Calculated properties

crystal	space group	system	functional	remark	result
anatase TiO2	I41/amd	vacancy of Ti, charge -3, spin 1/2, about C2v symmetry, nucleus: O with 3 Ti at 1.94 to 1.99 Å, 2.66 Å from the atom with the most spin, mean of 4 alike	HSE06 hybrid DFT	this charge is never the stable one	N_p↑ − N_p↓ in the atom's PAW sphere 0.037 electrons
amorphous 3:1:1 indium-gallium-zinc oxide	-	O atom (bonded to 3 In; 3.48 Å from the defect) at an O vacancy (charge 0; the missing O was bonded to 3 In and 1 Ga; nearest metals In at 1.7 Å, Ga at 1.7 Å, In at 2.6 Å, In at 2.8 Å and In at 3.5 Å)	LAK on r2SCAN geometries	such values missed their lab check; a learned potential made the glass	oxygen-17 quadrupolar coupling C_Q 5.36 MHz
free-standing (110) slab of monoclinic (P21/c) ZrO₂ with 8 cation layers	-	at +1.5% biaxial strain, bare	one-shot HSE06 on r2SCAN+rVV10 orbitals and geometries	not checked against measurements; the k-mesh can miss a band edge	electron affinity from the bulk CBM, averaged over both surfaces 1.49 eV
orthorhombic TiSi	Pnma, orthorhombic	Ti lattice sites left vacant at random, 12.0 per 100 lattice sites, or 24% of the Ti sites, atoms at rest, averaged over directions	PBEsol + Kubo-Greenwood	not checked against measurements; may be somewhat high, as the method gives the perfect crystal a resistivity too; the host has few or slow carriers, so it may be off severalfold	electrical resistivity in the T → 0 limit 201 μΩ·cm; specific residual resistivity of the defects ρ_0/c 17 μΩ cm per % of sites
low-density a-InGaZnO₄ (ρ = 5.53 g/cm³)	-	O atom (bonded to 3 In and 1 Zn; 3.23 Å from the defect) at an O vacancy (charge +2; the missing O was bonded to 2 In and 1 Zn; nearest metals In at 2.2 Å, In at 2.4 Å, Zn at 2.6 Å, Zn at 3.7 Å and Zn at 3.7 Å)	LAK on r2SCAN geometries	such values missed their lab check; a learned potential made the glass	oxygen-17 quadrupolar coupling C_Q -0.94 MHz
the gas-phase oxidative addition Ru(tmm)(CO)2 + SiH4 → RuH(SiH3)(tmm)(CO)2	-	tmm: trimethylenemethane	CCSD(T)//ωB97X-D3(BJ)	the same calculation in ωB97M-V missed its lab check on transition metals' reaction enthalpies; a species has a lower, rearranged form; the bond is only partly broken in the product	ΔH_rxn at 298 K -107.5 kJ mol⁻¹
dissociation of adsorbed SiCl₃CH₂CHCH₂ into adsorbed SiCl₂CH₂CHCH₂ and an adsorbed Cl atom on Si-terminated IrSi(011) (axes b < a < c)	-	-	harmonic transition-state theory on rev-vdW-DF2	this method missed its lab check on barriers	log10 of the rate constant of the forward reaction in s⁻¹ at 200 °C 3.6; log10 of the rate constant of the forward reaction in s⁻¹ at 300 °C 5.1; log10 of the rate constant of the forward reaction in s⁻¹ at 400 °C 6.1; log10 of the reverse rate coefficient in s⁻¹ per surface site at 300 °C, for unit coverages of the reacting species -8.5; log10 of the reactive sticking probability at 300 °C -3.1
3C-SiC	F4̄3m, cubic	substitutional fluorine impurity at the carbon site, charge +3, no free-carrier scattering, 1e20 defects/cm³	r2SCAN + T-matrix and Boltzmann transport	this method missed its lab check on dopants that give free carriers; rough, as a distortion around the defect is nearly unstable	mean phonon-defect scattering rate τ⁻¹ at 2 THz from the mass perturbation V_M alone 0.0041 ns⁻¹; mean phonon-defect scattering rate τ⁻¹ at 3 THz from the mass perturbation V_M alone 0.022 ns⁻¹; mean phonon-defect scattering rate τ⁻¹ at 4 THz from the mass perturbation V_M alone 0.075 ns⁻¹; mean phonon-defect scattering rate τ⁻¹ at 6 THz from the mass perturbation V_M alone 0.48 ns⁻¹; mean phonon-defect scattering rate τ⁻¹ at 8 THz from the mass perturbation V_M alone 2.3 ns⁻¹; mean phonon-defect scattering rate τ⁻¹ at 12 THz from the mass perturbation V_M alone 2.6 ns⁻¹